First-principles data

formula  space group  system  lab value  method  remark  ΔEf [eV]
KCrC4H4O10  C2/m, monoclinic  neutral fluorine interstitial, 40-atom supercell, referenced to the pure elements  -  PBEsol  -  -1.3
Hf2InN  R3m  neutral N interstitial, 28-atom cell, from the pure elements  -  r²SCAN+D3(BJ)-ATM  -  0.0
ordered Mg0.25Cd0.75Se0.25Te0.75  Pmm2, orthorhombic  neutral cadmium vacancy (site 2 of 3), 32-atom supercell, referenced to the pure elements  -  r2SCAN  -  3.3
Hg2OCl  C2/c  neutral Hg vacancy (5-fold site), 32-atom cell, from the pure elements  -  LDA  doubtful: it includes the strain energy of another functional's geometry  2.9
MgNi3B  Pm-3m, cubic  neutral boron vacancy, 35-atom supercell, referenced to the pure elements  -  HSE06  doubtful: it includes the strain energy of another functional's geometry  0.0
LiSr2AgO4  P4/mmm, tetragonal  neutral strontium vacancy, 32-atom supercell, referenced to the pure elements  -  r2SCAN  -  9.2
Y6RhIn2  P-62m, hexagonal  neutral yttrium vacancy (13-fold site), 27-atom supercell, referenced to the pure elements  -  r2SCAN  -  2.0
In4Ga3PAs6  P1, triclinic  neutral arsenic-on-gallium antisite (site 2 of 3), 28-atom supercell, referenced to the pure elements  -  PBEsol  -  1.9
VPt6Pd  P4/mmm  neutral Pt vacancy (next to 2 Pd, 8 Pt and 2 V), 32-atom cell, from the pure elements  -  HSE06  doubtful: it includes the strain energy of another functional's geometry  1.5
Co4SnSb12  Im-3  neutral Sb-on-Co antisite, 34-atom cell, from the pure elements  -  LDA  doubtful  3.1
ordered InP0.125As0.375Sb0.5  Pm, monoclinic  neutral indium vacancy (site 5 of 8), 32-atom supercell, referenced to the pure elements  -  HSE06  doubtful: it includes the strain energy of another functional's geometry  3.0
Sc2Au3In  P-3m1, trigonal  neutral gold vacancy (next to 6 Au, 3 In and 5 Sc), 36-atom supercell, referenced to the pure elements  -  HSE06  doubtful: it includes the strain energy of another functional's geometry  1.4
LaZnRhGe2  I-4m2  neutral Ge vacancy, 25-atom cell, from the pure elements  -  r²SCAN+SOC  doubtful: it includes the strain energy of another functional's geometry  1.6
Hf2TiSiO8  Cmm2, orthorhombic  neutral oxygen vacancy (site 2 of 4), 24-atom supercell, referenced to the pure elements  -  MACE-MPA-0 (machine-learned potential)  doubtful  4.9
Mg2Ir5B2As  P4/mbm, tetragonal  neutral arsenic-on-magnesium antisite, 40-atom supercell, referenced to the pure elements  -  r2SCAN  -  3.2
ordered W0.75Mo0.25Ru3  Pmm2, orthorhombic  neutral boron interstitial, 32-atom supercell, referenced to the pure elements  -  HSE06  doubtful: it includes the strain energy of another functional's geometry  -0.9
Y2Cu3Si  Fmmm, orthorhombic  neutral silicon vacancy, 36-atom supercell, referenced to the pure elements  -  r²SCAN+SOC  doubtful: it includes the strain energy of another functional's geometry  2.4
Na  Im-3m  neutral Na vacancy, 32-atom cell, from the pure elements  Na (bcc, Im-3m): vacancy formation energy 0.39 eV (one of two values listed)  EAM (force field)  -  0.3
ZrFe6P4  P-6m2, hexagonal  neutral iron vacancy (12-fold site), 33-atom supercell, referenced to the pure elements  -  PBEsol  -  1.5
Y10In3Sn3  P-62m  neutral In vacancy, 32-atom cell, from the pure elements  -  HSE06  doubtful: it includes the strain energy of another functional's geometry  2.6
YAuBi2  P4/mmm, tetragonal  neutral yttrium vacancy, 32-atom supercell, referenced to the pure elements  -  r²SCAN+SOC  -  1.9
TaNbC2  P31m  neutral Nb interstitial, 36-atom cell, from the pure elements  -  PET-MAD-S 1.6 (machine-learned potential)  -  2.7
In3Al5PAs7  Pm  neutral Al vacancy (site 2 of 5), 32-atom cell, from the pure elements  -  HSE06  doubtful: it includes the strain energy of another functional's geometry  4.7
Sr3AuSn3  P-1, triclinic  neutral gold-on-tin antisite (next to 2 Sn), 28-atom supercell, referenced to the pure elements  -  SOGGA  doubtful: it includes the strain energy of another functional's geometry  0.6
SrAl  Cmcm, orthorhombic  neutral aluminum vacancy (4-fold site), 32-atom supercell, Al-rich conditions  -  r²SCAN+D3(BJ)-ATM  -  1.2
Cu2SiSe3  Imm2, orthorhombic  neutral argon interstitial, 30-atom supercell, referenced to the pure elements  -  r2SCAN  -  4.0
BaPdZnAl  R3m, rhombohedral  neutral palladium-on-zinc antisite, 32-atom supercell, referenced to the pure elements  -  r2SCAN  -  -0.5
Mn3Fe3Ni  R3m, rhombohedral  neutral iron vacancy (next to 6 Fe, 5 Mn and 3 Ni), 28-atom supercell, referenced to the pure elements  -  PBEsol  doubtful  2.4
Ti4VO8  C2/m  neutral Ti vacancy (site 3 of 3), 26-atom cell, from the pure elements  -  GAM  doubtful: it includes the strain energy of another functional's geometry  1.9
ZrIrGa5  P4/mmm, tetragonal  neutral iridium-on-gallium antisite (12-fold site), 28-atom supercell, referenced to the pure elements  -  r2SCAN  -  -2.0
Ti3GeO8  P-4m2, tetragonal  neutral germanium vacancy, 48-atom supercell, referenced to the pure elements  -  MACE-MPA-0 (machine-learned potential)  -  8.9
In6GaN2As5  R3m, rhombohedral  neutral arsenic vacancy (site 2 of 5), 42-atom supercell, referenced to the pure elements  -  r2SCAN  -  1.7